Cu occupying Al sites at a symmetric tilt boundary in CsCl-type NiAl (Σ = 5, boundary plane (310), tilt axis [001]) (solute coverage 1.29 atoms/nm²) was studied in PBEsol + Landauer transport (remark: the same calculation in r2SCAN missed its lab check on pure metals' clean boundaries; may not be converged), where its specific resistance added to the clean boundary's equals -0.021 fΩ m², its specific resistance equals 0.535 fΩ m², its mean electron reflection probability equals 35.0 % and its Landauer conductance per area equals 0.6543 ×10¹⁵ S/m².
Within PBEsol (partly with r²SCAN force constants) + T-matrix and Boltzmann transport, a Fe dopant on an Al site in α-alumina (q = +2, S = 3/2, without phonon–carrier scattering, n_def = 1×10²⁰ cm⁻³) (remark: the same calculation in r2SCAN missed its lab check on dopants that give free carriers; the defect's scattering is probably a little low; leaves out scattering by the defect's spin or reorientation) is found to have a mean phonon-defect scattering rate from the force-constant change alone (2 THz) of 0.33 ns⁻¹, a mean phonon-defect scattering rate from the force-constant change alone (3 THz) of 1.7 ns⁻¹, a mean phonon-defect scattering rate from the force-constant change alone (4 THz) of 6.1 ns⁻¹, a mean phonon-defect scattering rate from the force-constant change alone (6 THz) of 64 ns⁻¹, a mean phonon-defect scattering rate from the force-constant change alone (8 THz) of 91 ns⁻¹ and a mean phonon-defect scattering rate from the force-constant change alone (12 THz) of 130 ns⁻¹.
Within r2SCAN meta-GGA, a H interstitial defect in cubic boron nitride (electrically neutral, paramagnetic with 1 unpaired e⁻) is found to have a distance from H to N (the nearest N) of 1.07 Å, a stretching force constant between H and N (the nearest N) of 14.9 eV/Å², a distance from H to B (the nearest B) of 1.29 Å, a stretching force constant between H and B (the nearest B) of -1.3 eV/Å², a distance from H to B (the 2nd to 4th nearest B) of 2.01 Å and a stretching force constant between H and B (the 2nd to 4th nearest B) of 3.8 eV/Å².
a pair of neutral Lu and Ir atoms in vacuum (pair energy minus the sum of the isolated-atom energies, lowest state found) was studied in scalar-relativistic Hartree-Fock (remark: not checked against measurements), where its interaction energy (0.45 Å apart) equals 7249.4 eV, its interaction energy (0.5 Å apart) equals 5090.8 eV, its interaction energy (0.6 Å apart) equals 2574.8 eV, its interaction energy (0.7 Å apart) equals 1387.0 eV, its interaction energy (0.8 Å apart) equals 783.2 eV and its interaction energy (0.9 Å apart) equals 454.1 eV.
SiHOCH(CH3)2(a) → SiOCH(CH3)2(a) + H(a) on the Si-terminated (111) face of TiSi2, Strukturbericht C54 was studied in optB88-vdW//rev-vdW-DF2 (remark: the same calculation in rev-vdW-DF2 missed its lab check), where its activation barrier from the adsorbed reactant equals 0.68 eV.
The (110) antiphase boundary in silicon carbide (SiC) in F-43m (with a lateral rigid-body shift off the ideal structure, periodically repeated every 30 Å) was studied in r2SCAN meta-GGA (remark: not checked against measurements; a shift away from the gap comes only from the repetition; not converged with the faults' spacing), where its theoretical band gap narrowing equals 0.839 eV, its valence band edge relative to the perfect crystal's equals 0.859 eV and its conduction band edge relative to the perfect crystal's equals 0.020 eV.
wurtzite AlN co-doped with 12.5% Mg and 12.5% Hf on the cation sublattice, with the dopants forming complete columns along the c axis (Al36Mg6Hf6N48 cell at its equilibrium lattice parameters) was studied in DFT-LDA, where its longitudinal sound speed along c at open circuit equals 8.40 km/s.
One H2O molecule in TiO2 in non-crystalline form (bottleneck geometry for a single cell: centre to nearest atom of the empty glass 1.88 Å, shortest guest–glass separation H···O 1.32 Å) was studied in transition-state theory on r²SCAN+rVV10 (remark: not checked against measurements; a learned potential made the glass; for the intact gas, which may also react with the glass; the gas reacts beyond the saddle; a lower path may be missing; uncertain by an order of magnitude or more; a real film may be far more permeable), where its log10 of the permeability in mol/(m s Pa) (that cell's, dilute gas, 200 °C) equals -30.6 and its log10 of the permeability in mol/(m s Pa) (that cell's, dilute gas, 400 °C) equals -26.4.
A Hf dopant on a Be site in wurtzite beryllium oxide (charge state +2, free-carrier scattering neglected, directionally averaged) was studied in r²SCAN + T-matrix and Boltzmann transport (remark: this method missed its lab check on dopants that give free carriers; the defect's scattering is probably a little low; rough, as an atom is too loosely held to be harmonic), where its threshold defect concentration (lowering the lattice thermal conductivity at 300 K by 10%) equals 3.3e+18 cm⁻³ and its threshold defect concentration (lowering the lattice thermal conductivity at 300 K by 50%) equals 4.7e+19 cm⁻³.
A Ga atom (bonded to 4 O; 3.96 Å from the defect) at interstitial H (charge -1; as H on metal; nearest metals In at 1.7 Å, In at 2.1 Å, In at 3.1 Å, In at 3.5 Å and Ga at 4.0 Å) in a-InGaZnO (In:Ga:Zn = 3:1:1) was studied in r2SCAN meta-GGA (remark: not checked against measurements; a learned potential made the glass; usually not the lowest form at this charge; includes a lasting rearrangement of the glass; without the cell's charged background, about 0.2 eV higher per unit of positive charge; with the core hole its sign may differ), where its initial-state Ga 1s binding-energy shift (relative to its element's mean in the defect-free film) equals 0.10 eV and its initial-state Ga 1s binding-energy shift (relative to the same atom without the defect) equals 0.09 eV.
Within r²SCAN on r²SCAN+rVV10 geometries, the reaction Si-O + H2O → Si-OH + H-O of one molecule with one Si-O bond in ZrSiO4 in non-crystalline form (lowest obtained in a survey of bonds of the same type) (remark: barely checked against measurements; a learned potential made the glass; probably about 0.2 eV too low, to judge by coupled cluster on molecules; the search is unsure in glasses with a metal) is found to have a transition-state energy (relative to the free gas and the empty glass) of 0.18 eV.
C15 NaPt2 in Fd-3m (after r2SCAN structural relaxation) was studied in LAK + Boltzmann transport with a constant mean free path (remark: not checked against measurements), where its transverse orbital magnetoresistance Δρ/ρ (averaged over three axes, with field times mean free path at 100 T nm) equals 1.5 %, its transverse orbital magnetoresistance Δρ/ρ (averaged over three axes, with field times mean free path at 1000 T nm) equals 37 %, its longitudinal orbital magnetoresistance Δρ/ρ (averaged over three axes, with field times mean free path at 100 T nm) equals 0.67 % and its longitudinal orbital magnetoresistance Δρ/ρ (averaged over three axes, with field times mean free path at 1000 T nm) equals 13 %.
Zr at the Σ5 (001) twist grain boundary in fcc Cu (areal solute density 1/0.64 nm⁻²) was studied in RPBE (remark: only its sign in r2SCAN was checked against measurements), where its Rice-Wang change in the work of separation per solute atom (negative if embrittling) (solute at its most stable site on either fracture surface) equals 0.74 eV.
Within r²SCAN + defect scattering theory, a Cl interstitial defect in pentamolybdenum trisilicide (Mo5Si3) in I4/mcm (remark: not checked against measurements; a host atom left its site as it relaxed) is found to have a residual resistivity in the dilute limit (averaged over directions) of 63.0 μΩ cm per at.%, a residual resistivity in the dilute limit (along a) of 54.5 μΩ cm per at.% and a residual resistivity in the dilute limit (along c) of 80.1 μΩ cm per at.%.
A Mg dopant on a Zr site in monoclinic zirconia (charge state 0) was studied in r2SCAN meta-GGA (remark: such values missed their lab check), where its initial-state O 1s binding-energy shift from the perfect crystal (one atom 2.0 Å from the defect's centre) equals -0.43 eV, its initial-state O 1s binding-energy shift from the perfect crystal (one atom 2.1 Å from the defect's centre, the 3rd highest in value of 3 sorts there) equals -0.42 eV, its initial-state O 1s binding-energy shift from the perfect crystal (one atom 2.1 Å from the defect's centre, the 2nd highest in value of 3 sorts there) equals -0.27 eV, its initial-state O 1s binding-energy shift from the perfect crystal (one atom 2.1 Å from the defect's centre, the highest in value of 3 sorts there) equals 1.89 eV, its initial-state O 1s binding-energy shift from the perfect crystal (one atom 2.3 Å from the defect's centre, the lower in value of 2 sorts there) equals -0.37 eV and its initial-state O 1s binding-energy shift from the perfect crystal (one atom 2.3 Å from the defect's centre, the higher in value of 2 sorts there) equals 2.25 eV.
Within optB88-vdW//rev-vdW-DF2, the reaction AlH(CH3)Cl* → AlH(CH3)* + Cl* on Al/Rh-terminated RhAl(110) (remark: this method puts whole depositions too far uphill; a bond is so stretched that an adsorbate may be little more than its pieces) is found to have a reaction energy (each species adsorbed separately) of 0.12 eV.